Calculated properties

We ran rVV10 on n-butane (C<sub>4</sub>H<sub>10</sub>) (-1.2% (001) biaxial strain) (remark: doubtful) and found that its hole mass (harmonic mean over directions) is 3.299 m_e. We ran HSE06+D3(BJ) on C5H5ClIAs (P21/m) (at 2 GPa) (remark: doubtful) and found that its hole mass (harmonic mean over directions) is 2.065 m_e. We ran HSE06+D3(BJ) on C<sub>14</sub>H<sub>14</sub>Cl<sub>2</sub>N<sub>2</sub>OZn (P-1) (external pressure of 2 GPa) (remark: doubtful) and found that its hole mass (harmonic mean over directions) is 1.704 m_e. When Ag<sub>2</sub>CdSiS<sub>3</sub>Te (Cm) is calculated with vdW-DF-cx, the hole mass (harmonic mean over directions) is 0.798 m_e. When MgNb2S4 (Pnnm) is calculated with SOGGA, the hole mass (harmonic mean over directions) is 0.544 m_e. We ran DFT-LDA on TiSSe (I212121) (+2% uniaxial strain along [010]) and found that its hole mass (harmonic mean over directions) is 0.678 m_e, its energy relative to the unstrained cell is 0.253 meV/atom and its uniaxial stress, positive in tension is 0.406 GPa. We ran r2SCAN meta-GGA on LuTaSe<sub>4</sub> (P2/c) and found that its hole mass (harmonic mean over directions) is 0.338 m_e. We ran r2SCAN meta-GGA on SnPbMg<sub>2</sub>Se<sub>2</sub>Te<sub>2</sub> (P3m1) (-2% (0001) biaxial strain) and found that its hole mass (harmonic mean over directions) is 0.508 m_e, its median energy of the optical transitions is 4.097 eV, its energy relative to the unstrained cell is 6.159 meV/atom and its mean in-plane stress, positive in tension is -1.561 GPa. When PbMgF<sub>4</sub> (Cmcm) is calculated with DFT (PBEsol) (remark: doubtful), the hole mass (harmonic mean over directions) is 1.732 m_e. We ran r2SCAN meta-GGA on In<sub>3</sub>Al<sub>4</sub>As<sub>6</sub>Sb (Imm2) (cell parameters taken from Ga<sub>3</sub>Al<sub>4</sub>As<sub>6</sub>Sb) (remark: doubtful) and found that its hole mass (harmonic mean over directions) is 0.427 m_e. When face-centered cubic Ar (+0.8% (111) biaxial strain) is calculated with GLLB-SC (remark: doubtful), the hole mass (harmonic mean over directions) is 3.606 m_e. We ran SOGGA on SrNa<sub>2</sub>SiTe<sub>4</sub> (I222) and found that its hole mass (harmonic mean over directions) is 0.662 m_e.